DFT results

Within PBEsol + Boltzmann transport with a constant mean free path, SrOs₂P₂ [I4/mmm, #139] (at the r2SCAN equilibrium geometry) (remark: the same calculation in r2SCAN missed its lab check) is found to have an ordinary low-field Hall coefficient RH for B ∥ a at 295 K (negative for electrons) of 3.66 ×10⁻¹⁰ m³/C, an ordinary weak-field Hall coefficient at 295 K with the field along the c axis (negative for electron-like carriers) of -2.77 ×10⁻¹⁰ m³/C and a 295 K ordinary Hall coeff. (low field, avg. over directions, − for electrons, + for holes) of 1.51 ×10⁻¹⁰ m³/C.
Y₂Rh₃Ge [R3̄m, #166] (at the r2SCAN equilibrium geometry) was studied in r²SCAN + spin-orbit coupling + Boltzmann transport with a constant relaxation time (remark: the same calculation in r2SCAN missed its lab check on Hall coefficients for a constant mean free path; so anisotropic that a polycrystal's value can lie far from the mean), where its ordinary low-field Hall coefficient RH for B ∥ a at 295 K (negative for electrons) equals -1.50 ×10⁻¹⁰ m³/C, its ordinary weak-field Hall coefficient at 295 K with the field along the c axis (negative for electron-like carriers) equals 3.00 ×10⁻¹⁰ m³/C and its 295 K ordinary Hall coeff. (low field, avg. over directions, − for electrons, + for holes) equals -0.004 ×10⁻¹⁰ m³/C.
LaPdSb₂ [P4/nmm, #129] (at the r2SCAN equilibrium geometry) was studied in HSE06 + Boltzmann transport with a constant relaxation time (remark: the same calculation in r2SCAN missed its lab check on Hall coefficients for a constant mean free path; without dispersion, so weakly bound layers or chains may lie too far apart; the mean Hall coefficient's sign depends on the scattering that is assumed; so anisotropic that a polycrystal's value can lie far from the mean), where its ordinary low-field Hall coefficient RH for B ∥ a at 295 K (negative for electrons) equals -0.516 ×10⁻¹⁰ m³/C, its ordinary weak-field Hall coefficient at 295 K with the field along the c axis (negative for electron-like carriers) equals 0.363 ×10⁻¹⁰ m³/C and its 295 K ordinary Hall coeff. (low field, avg. over directions, − for electrons, + for holes) equals -0.223 ×10⁻¹⁰ m³/C.
Within r²SCAN + Boltzmann transport with a constant relaxation time, LaRu3Si2 [P6/mmm] (r2SCAN structure) (remark: this method missed its lab check on Hall coefficients for a constant mean free path; the mean Hall coefficient's sign depends on the scattering that is assumed; so anisotropic that a polycrystal's value can lie far from the mean) is found to have an ordinary low-field Hall coefficient RH for B ∥ a at 295 K (negative for electrons) of 8.01 ×10⁻¹⁰ m³/C, an ordinary weak-field Hall coefficient at 295 K with the field along the c axis (negative for electron-like carriers) of -10.5 ×10⁻¹⁰ m³/C and a 295 K ordinary Hall coeff. (low field, avg. over directions, − for electrons, + for holes) of 1.83 ×10⁻¹⁰ m³/C.
MgGa2 [P63/mmc] (r2SCAN structure) was studied in LAK + Boltzmann transport with a constant mean free path (remark: the same calculation in r2SCAN missed its lab check), where its ordinary low-field Hall coefficient RH for B ∥ a at 295 K (negative for electrons) equals -4.96 ×10⁻¹⁰ m³/C, its ordinary weak-field Hall coefficient at 295 K with the field along the c axis (negative for electron-like carriers) equals -3.37 ×10⁻¹⁰ m³/C and its 295 K ordinary Hall coeff. (low field, avg. over directions, − for electrons, + for holes) equals -4.43 ×10⁻¹⁰ m³/C.
Within r²SCAN + spin-orbit coupling + Boltzmann transport with a constant mean free path, antiperovskite Sc₃InC (at the r2SCAN equilibrium geometry) (remark: the same calculation in r2SCAN missed its lab check; its Fermi surface is small, so slight doping could change this greatly) is found to have a low-field ordinary Hall constant at 295 K (positive if hole-like) of -157 ×10⁻¹⁰ m³/C.
La₂Al₃Ge₄ [Cmce, #64] (r²SCAN meta-GGA geometry, axes labelled b, c, a from longest to shortest) was studied in HSE06 + Boltzmann transport with a constant relaxation time (remark: the same calculation in r2SCAN missed its lab check on Hall coefficients for a constant mean free path; the mean Hall coefficient's sign depends on the scattering that is assumed; so anisotropic that a polycrystal's value can lie far from the mean), where its ordinary low-field Hall coefficient RH for B ∥ a at 295 K (negative for electrons) equals 2.48 ×10⁻¹⁰ m³/C, its ordinary Hall coefficient for B ∥ b and ωcτ ≪ 1 at 295 K (RH < 0 for electrons) equals 5.04 ×10⁻¹⁰ m³/C, its ordinary weak-field Hall coefficient at 295 K with the field along the c axis (negative for electron-like carriers) equals -0.656 ×10⁻¹⁰ m³/C and its 295 K ordinary Hall coeff. (low field, avg. over directions, − for electrons, + for holes) equals 2.29 ×10⁻¹⁰ m³/C.
Within PBEsol + Boltzmann transport with a constant relaxation time, SrCu2Ge2 [I4/mmm] (r2SCAN structure) (remark: the same calculation in r2SCAN missed its lab check on Hall coefficients for a constant mean free path) is found to have an ordinary low-field Hall coefficient RH for B ∥ a at 295 K (negative for electrons) of 1.64 ×10⁻¹⁰ m³/C, an ordinary weak-field Hall coefficient at 295 K with the field along the c axis (negative for electron-like carriers) of -0.206 ×10⁻¹⁰ m³/C and a 295 K ordinary Hall coeff. (low field, avg. over directions, − for electrons, + for holes) of 1.02 ×10⁻¹⁰ m³/C.
Within r²SCAN + spin-orbit coupling + Boltzmann transport with a constant relaxation time, La₃Tl₅ [Cmcm, #63] (relaxed using the r2SCAN functional, b the shortest axis and c the longest) (remark: the same calculation in r2SCAN missed its lab check on Hall coefficients for a constant mean free path) is found to have an ordinary low-field Hall coefficient RH for B ∥ a at 295 K (negative for electrons) of -1.43 ×10⁻¹⁰ m³/C, an ordinary Hall coefficient for B ∥ b and ωcτ ≪ 1 at 295 K (RH < 0 for electrons) of -7.16 ×10⁻¹⁰ m³/C, an ordinary weak-field Hall coefficient at 295 K with the field along the c axis (negative for electron-like carriers) of 0.214 ×10⁻¹⁰ m³/C and a 295 K ordinary Hall coeff. (low field, avg. over directions, − for electrons, + for holes) of -2.79 ×10⁻¹⁰ m³/C.
Na₂CdSn [P6₃/mmc, #194] (at the r2SCAN equilibrium geometry) was studied in PBEsol + Boltzmann transport with a constant mean free path (remark: the same calculation in r2SCAN missed its lab check; its Fermi surface is small, so slight doping could change this greatly; so anisotropic that a polycrystal's value can lie far from the mean), where its ordinary low-field Hall coefficient RH for B ∥ a at 295 K (negative for electrons) equals -139 ×10⁻¹⁰ m³/C, its ordinary weak-field Hall coefficient at 295 K with the field along the c axis (negative for electron-like carriers) equals 130 ×10⁻¹⁰ m³/C and its 295 K ordinary Hall coeff. (low field, avg. over directions, − for electrons, + for holes) equals -49.3 ×10⁻¹⁰ m³/C.
trigonal barium disilicide [P3̄m1, #164] (at the r2SCAN equilibrium geometry) was studied in r²SCAN + spin-orbit coupling + Boltzmann transport with a constant relaxation time (remark: the same calculation in r2SCAN missed its lab check on Hall coefficients for a constant mean free path), where its ordinary low-field Hall coefficient RH for B ∥ a at 295 K (negative for electrons) equals -5.55 ×10⁻¹⁰ m³/C, its ordinary weak-field Hall coefficient at 295 K with the field along the c axis (negative for electron-like carriers) equals -7.40 ×10⁻¹⁰ m³/C and its 295 K ordinary Hall coeff. (low field, avg. over directions, − for electrons, + for holes) equals -6.17 ×10⁻¹⁰ m³/C.
Zr₃Cu₄Ge₂ [P6̄2m, #189] (at the r2SCAN equilibrium geometry) was studied in LAK + Boltzmann transport with a constant mean free path (remark: the same calculation in r2SCAN missed its lab check), where its ordinary low-field Hall coefficient RH for B ∥ a at 295 K (negative for electrons) equals -9.95 ×10⁻¹⁰ m³/C, its ordinary weak-field Hall coefficient at 295 K with the field along the c axis (negative for electron-like carriers) equals -5.59 ×10⁻¹⁰ m³/C and its 295 K ordinary Hall coeff. (low field, avg. over directions, − for electrons, + for holes) equals -8.49 ×10⁻¹⁰ m³/C.
Pd₂As [Cmc2₁, #36] (r²SCAN meta-GGA geometry, axes labelled b, c, a from longest to shortest) was studied in HSE06 + Boltzmann transport with a constant relaxation time (remark: the same calculation in r2SCAN missed its lab check on Hall coefficients for a constant mean free path), where its ordinary low-field Hall coefficient RH for B ∥ a at 295 K (negative for electrons) equals -14.0 ×10⁻¹⁰ m³/C, its ordinary Hall coefficient for B ∥ b and ωcτ ≪ 1 at 295 K (RH < 0 for electrons) equals 1.81 ×10⁻¹⁰ m³/C, its ordinary weak-field Hall coefficient at 295 K with the field along the c axis (negative for electron-like carriers) equals 1.29 ×10⁻¹⁰ m³/C and its 295 K ordinary Hall coeff. (low field, avg. over directions, − for electrons, + for holes) equals -3.63 ×10⁻¹⁰ m³/C.
rutile-type iridium dioxide (at the r2SCAN equilibrium geometry) was studied in r²SCAN + spin-orbit coupling + Boltzmann transport with a constant mean free path (remark: the same calculation in r2SCAN missed its lab check), where its ordinary low-field Hall coefficient RH for B ∥ a at 295 K (negative for electrons) equals 1.86 ×10⁻¹⁰ m³/C, its ordinary weak-field Hall coefficient at 295 K with the field along the c axis (negative for electron-like carriers) equals -2.57 ×10⁻¹⁰ m³/C and its 295 K ordinary Hall coeff. (low field, avg. over directions, − for electrons, + for holes) equals 0.385 ×10⁻¹⁰ m³/C.
Within LAK + Boltzmann transport with a constant relaxation time, CaPtCd [Pnma, #62] (relaxed using the r2SCAN functional, b the shortest axis and c the longest) (remark: the same calculation in r2SCAN missed its lab check on Hall coefficients for a constant mean free path) is found to have an ordinary low-field Hall coefficient RH for B ∥ a at 295 K (negative for electrons) of 0.788 ×10⁻¹⁰ m³/C, an ordinary Hall coefficient for B ∥ b and ωcτ ≪ 1 at 295 K (RH < 0 for electrons) of -1.55 ×10⁻¹⁰ m³/C, an ordinary weak-field Hall coefficient at 295 K with the field along the c axis (negative for electron-like carriers) of -0.224 ×10⁻¹⁰ m³/C and a 295 K ordinary Hall coeff. (low field, avg. over directions, − for electrons, + for holes) of -0.330 ×10⁻¹⁰ m³/C.
Pt₂Al [Pnma, #62] (relaxed using the r2SCAN functional, b the shortest axis and c the longest) was studied in r²SCAN + spin-orbit coupling + Boltzmann transport with a constant relaxation time (remark: the same calculation in r2SCAN missed its lab check on Hall coefficients for a constant mean free path; a component's sign depends on the scattering that is assumed), where its ordinary low-field Hall coefficient RH for B ∥ a at 295 K (negative for electrons) equals 2.98 ×10⁻¹⁰ m³/C, its ordinary Hall coefficient for B ∥ b and ωcτ ≪ 1 at 295 K (RH < 0 for electrons) equals 3.67 ×10⁻¹⁰ m³/C, its ordinary weak-field Hall coefficient at 295 K with the field along the c axis (negative for electron-like carriers) equals 4.11 ×10⁻¹⁰ m³/C and its 295 K ordinary Hall coeff. (low field, avg. over directions, − for electrons, + for holes) equals 3.59 ×10⁻¹⁰ m³/C.
Within HSE06 + Boltzmann transport with a constant relaxation time, 211 MAX phase Nb₂AlC (at the r2SCAN equilibrium geometry) (remark: the same calculation in r2SCAN missed its lab check on Hall coefficients for a constant mean free path; so anisotropic that a polycrystal's value can lie far from the mean) is found to have an ordinary low-field Hall coefficient RH for B ∥ a at 295 K (negative for electrons) of -4.40 ×10⁻¹⁰ m³/C, an ordinary weak-field Hall coefficient at 295 K with the field along the c axis (negative for electron-like carriers) of -0.293 ×10⁻¹⁰ m³/C and a 295 K ordinary Hall coeff. (low field, avg. over directions, − for electrons, + for holes) of -3.03 ×10⁻¹⁰ m³/C.
LuNiC₂ [Amm2, #38] (r²SCAN geometry, a < b < c setting) was studied in HSE06 + Boltzmann transport with a constant mean free path (remark: the same calculation in r2SCAN missed its lab check; the lattice has imaginary phonons at 295 K in one or more functionals; a component's sign depends on the scattering that is assumed; so anisotropic that a polycrystal's value can lie far from the mean), where its ordinary low-field Hall coefficient RH for B ∥ a at 295 K (negative for electrons) equals 39.8 ×10⁻¹⁰ m³/C, its ordinary Hall coefficient for B ∥ b and ωcτ ≪ 1 at 295 K (RH < 0 for electrons) equals -2.97 ×10⁻¹⁰ m³/C, its ordinary weak-field Hall coefficient at 295 K with the field along the c axis (negative for electron-like carriers) equals -1.01 ×10⁻¹⁰ m³/C and its 295 K ordinary Hall coeff. (low field, avg. over directions, − for electrons, + for holes) equals 11.9 ×10⁻¹⁰ m³/C.
Pt₅AgP [P4/mmm, #123] (at the r2SCAN equilibrium geometry) was studied in HSE06 + Boltzmann transport with a constant mean free path (remark: the same calculation in r2SCAN missed its lab check; the lattice has imaginary phonons at 295 K in one or more functionals; the mean Hall coefficient's sign depends on the scattering that is assumed), where its ordinary low-field Hall coefficient RH for B ∥ a at 295 K (negative for electrons) equals 0.977 ×10⁻¹⁰ m³/C, its ordinary weak-field Hall coefficient at 295 K with the field along the c axis (negative for electron-like carriers) equals 0.460 ×10⁻¹⁰ m³/C and its 295 K ordinary Hall coeff. (low field, avg. over directions, − for electrons, + for holes) equals 0.804 ×10⁻¹⁰ m³/C.
Ni3Sn4 [C2/m] (r2SCAN structure, axes b < c < a) was studied in PBEsol + Boltzmann transport with a constant relaxation time (remark: the same calculation in r2SCAN missed its lab check on Hall coefficients for a constant mean free path; so anisotropic that a polycrystal's value can lie far from the mean), where its 295 K ordinary Hall coeff. (low field, avg. over directions, − for electrons, + for holes) equals 3.01 ×10⁻¹⁰ m³/C.
Within r²SCAN + Boltzmann transport with a constant relaxation time, CaAg2 [Imma] (r2SCAN structure, axes a < b < c) (remark: this method missed its lab check on Hall coefficients for a constant mean free path) is found to have an ordinary low-field Hall coefficient RH for B ∥ a at 295 K (negative for electrons) of -4.72 ×10⁻¹⁰ m³/C, an ordinary Hall coefficient for B ∥ b and ωcτ ≪ 1 at 295 K (RH < 0 for electrons) of -1.78 ×10⁻¹⁰ m³/C, an ordinary weak-field Hall coefficient at 295 K with the field along the c axis (negative for electron-like carriers) of -1.83 ×10⁻¹⁰ m³/C and a 295 K ordinary Hall coeff. (low field, avg. over directions, − for electrons, + for holes) of -2.78 ×10⁻¹⁰ m³/C.
Within PBEsol + Boltzmann transport with a constant relaxation time, Zr₂Cd [I4/mmm, #139] (at the r2SCAN equilibrium geometry) (remark: the same calculation in r2SCAN missed its lab check on Hall coefficients for a constant mean free path; a component's sign depends on the scattering that is assumed) is found to have an ordinary low-field Hall coefficient RH for B ∥ a at 295 K (negative for electrons) of 6.32 ×10⁻¹⁰ m³/C, an ordinary weak-field Hall coefficient at 295 K with the field along the c axis (negative for electron-like carriers) of -0.742 ×10⁻¹⁰ m³/C and a 295 K ordinary Hall coeff. (low field, avg. over directions, − for electrons, + for holes) of 3.97 ×10⁻¹⁰ m³/C.
YCu₂Ge₂ [I4/mmm, #139] (at the r2SCAN equilibrium geometry) was studied in HSE06 + Boltzmann transport with a constant mean free path (remark: the same calculation in r2SCAN missed its lab check), where its ordinary low-field Hall coefficient RH for B ∥ a at 295 K (negative for electrons) equals 3.91 ×10⁻¹⁰ m³/C, its ordinary weak-field Hall coefficient at 295 K with the field along the c axis (negative for electron-like carriers) equals 0.915 ×10⁻¹⁰ m³/C and its 295 K ordinary Hall coeff. (low field, avg. over directions, − for electrons, + for holes) equals 2.91 ×10⁻¹⁰ m³/C.
Ni2CuSb [Fm-3m] (r2SCAN structure) was studied in r²SCAN + spin-orbit coupling + Boltzmann transport with a constant relaxation time (remark: the same calculation in r2SCAN missed its lab check on Hall coefficients for a constant mean free path; the lattice has imaginary phonons at 295 K in one or more functionals), where its low-field ordinary Hall constant at 295 K (positive if hole-like) equals 0.388 ×10⁻¹⁰ m³/C.
Within r²SCAN + spin-orbit coupling + Boltzmann transport with a constant relaxation time, Heusler ScAu₂In (at the r2SCAN equilibrium geometry) (remark: the same calculation in r2SCAN missed its lab check on Hall coefficients for a constant mean free path; the mean Hall coefficient's sign depends on the scattering that is assumed) is found to have a low-field ordinary Hall constant at 295 K (positive if hole-like) of -0.836 ×10⁻¹⁰ m³/C.
CaCdSn [P-62m] (r2SCAN structure) was studied in PBEsol + Boltzmann transport with a constant relaxation time (remark: the same calculation in r2SCAN missed its lab check on Hall coefficients for a constant mean free path; the mean Hall coefficient's sign depends on the scattering that is assumed), where its ordinary low-field Hall coefficient RH for B ∥ a at 295 K (negative for electrons) equals -3.74 ×10⁻¹⁰ m³/C, its ordinary weak-field Hall coefficient at 295 K with the field along the c axis (negative for electron-like carriers) equals -1.50 ×10⁻¹⁰ m³/C and its 295 K ordinary Hall coeff. (low field, avg. over directions, − for electrons, + for holes) equals -2.99 ×10⁻¹⁰ m³/C.
Within r²SCAN + spin-orbit coupling + Boltzmann transport with a constant mean free path, HfAs2 [Pnma] (r2SCAN structure, axes b < a < c) (remark: the same calculation in r2SCAN missed its lab check; a component's sign depends on the scattering that is assumed; so anisotropic that a polycrystal's value can lie far from the mean) is found to have an ordinary low-field Hall coefficient RH for B ∥ a at 295 K (negative for electrons) of 54.2 ×10⁻¹⁰ m³/C, an ordinary Hall coefficient for B ∥ b and ωcτ ≪ 1 at 295 K (RH < 0 for electrons) of -60.7 ×10⁻¹⁰ m³/C, an ordinary weak-field Hall coefficient at 295 K with the field along the c axis (negative for electron-like carriers) of -4.53 ×10⁻¹⁰ m³/C and a 295 K ordinary Hall coeff. (low field, avg. over directions, − for electrons, + for holes) of -3.69 ×10⁻¹⁰ m³/C.
Sr₅Al₉ [R3̄m, #166] (at the r2SCAN equilibrium geometry) was studied in LAK + Boltzmann transport with a constant relaxation time (remark: the same calculation in r2SCAN missed its lab check on Hall coefficients for a constant mean free path; so anisotropic that a polycrystal's value can lie far from the mean), where its ordinary low-field Hall coefficient RH for B ∥ a at 295 K (negative for electrons) equals 6.36 ×10⁻¹⁰ m³/C, its ordinary weak-field Hall coefficient at 295 K with the field along the c axis (negative for electron-like carriers) equals 5.22 ×10⁻¹⁰ m³/C and its 295 K ordinary Hall coeff. (low field, avg. over directions, − for electrons, + for holes) equals 5.98 ×10⁻¹⁰ m³/C.
Within r²SCAN + spin-orbit coupling + Boltzmann transport with a constant mean free path, MoNi4 [I4/m] (r2SCAN structure) (remark: the same calculation in r2SCAN missed its lab check) is found to have an ordinary low-field Hall coefficient RH for B ∥ a at 295 K (negative for electrons) of 0.424 ×10⁻¹⁰ m³/C, an ordinary weak-field Hall coefficient at 295 K with the field along the c axis (negative for electron-like carriers) of 1.71 ×10⁻¹⁰ m³/C and a 295 K ordinary Hall coeff. (low field, avg. over directions, − for electrons, + for holes) of 0.854 ×10⁻¹⁰ m³/C.
SrRh₂P₂ [I4/mmm, #139] (at the r2SCAN equilibrium geometry) was studied in PBEsol + Boltzmann transport with a constant mean free path (remark: the same calculation in r2SCAN missed its lab check; the mean Hall coefficient's sign depends on the scattering that is assumed), where its ordinary low-field Hall coefficient RH for B ∥ a at 295 K (negative for electrons) equals -0.510 ×10⁻¹⁰ m³/C, its ordinary weak-field Hall coefficient at 295 K with the field along the c axis (negative for electron-like carriers) equals -1.47 ×10⁻¹⁰ m³/C and its 295 K ordinary Hall coeff. (low field, avg. over directions, − for electrons, + for holes) equals -0.831 ×10⁻¹⁰ m³/C.
Within r²SCAN + spin-orbit coupling + Boltzmann transport with a constant relaxation time, HfAu3 [Pmmn] (r2SCAN structure, axes a < c < b) (remark: the same calculation in r2SCAN missed its lab check on Hall coefficients for a constant mean free path; a component's sign depends on the scattering that is assumed; so anisotropic that a polycrystal's value can lie far from the mean) is found to have an ordinary low-field Hall coefficient RH for B ∥ a at 295 K (negative for electrons) of -4.00 ×10⁻¹⁰ m³/C, an ordinary Hall coefficient for B ∥ b and ωcτ ≪ 1 at 295 K (RH < 0 for electrons) of -0.947 ×10⁻¹⁰ m³/C, an ordinary weak-field Hall coefficient at 295 K with the field along the c axis (negative for electron-like carriers) of -1.07 ×10⁻¹⁰ m³/C and a 295 K ordinary Hall coeff. (low field, avg. over directions, − for electrons, + for holes) of -2.01 ×10⁻¹⁰ m³/C.
Li₂PdAl [F4̄3m, #216] (at the r2SCAN equilibrium geometry) was studied in PBEsol + Boltzmann transport with a constant relaxation time (remark: the same calculation in r2SCAN missed its lab check on Hall coefficients for a constant mean free path; the mean Hall coefficient's sign depends on the scattering that is assumed), where its low-field ordinary Hall constant at 295 K (positive if hole-like) equals 0.489 ×10⁻¹⁰ m³/C.